| Formula | Space group | System | Method | Lowest zone-center optical phonon frequency (negative if imaginary) [cm^-1] |
|---|---|---|---|---|
| 1T-TiTe2 | P-3m1 | on the lattice of ZrTe2 | PBE+D3(BJ) | 95.06 |
| cubic Au2 Pb1 | Fd$\bar{3}$m | +1.2% biaxial strain in the (110) plane | GGA-PBEsol | -27.26 |
| tetrataenite (NiFe) | - | +0.75% uniaxial strain along [001] | CHGNet 0.3.0 (machine-learned potential) | 132.7 |
| cubic cesium antimonide | - | +2.4% biaxial strain in the (110) plane, other dimensions held | GGA-PBE | 24.87 |